First-principles data

Mn2Rh3Sb in P-3m1, trigonal; r2SCAN; compression modulus: 187 GPa
C11H9F2N3O2 in P21, monoclinic; r2SCAN+rVV10; mean atomic volume: 9.6 Å³/atom